First-principles data

Within DFT-HSE06, samarium replacing cerium (Sm_{Ce}) in Ce-Mn-Ni compound CeMnNi4 (space group F-43m) (1 in every 4 substituted) (remark: doubtful: the run may have ended in a false, metastable or unconverged electronic or spin state) is found to have a spin polarisation near the Fermi level of -10.95 % and a net spin moment of the cell of 28.35 μB. Within DFT-HSE06, the (100) facet of Co-In compound CoIn2 (space group Fddd) (3.9 Å thick film) (remark: doubtful) is found to have a spin polarisation near the Fermi level of 10.70 %. Within DFT-r2SCAN, MnPd9Au2 (space group P4/mmm) (remark: doubtful) is found to have a spin polarisation near the Fermi level of -9.96 %. Ca2FeO3Br (space group P4/nmm) was studied in r2SCAN+D3(BJ) (remark: not the ground state; doubtful: differences from other cells or methods may come from unequal k-meshes, smearings or other settings), where its spin polarisation near the Fermi level equals -54.83 %.